First-principles data

When tetragonal N4OSr3 [I4/mmm, #139] is calculated with r2SCAN+rVV10, the bulk modulus B is 78 GPa.
We ran a calculation of effective masses (r2SCAN on HSE06's structure, without spin-orbit coupling) on SnP2O7 [P21/c] and found that its splitting between the spin-up and spin-down conduction band minima is 0.00 eV, its splitting between the lowest and next conduction bands at the conduction band minimum is 0.65 eV, its minimum splitting between the top two valence bands near the VBM is 0.00 eV, its hole effective mass in the lightest direction is 3.31 m_0, its absolute VBM offset between spin channels is 0.00 eV and its VB1–VB2 splitting at the VBM is 0.00 eV.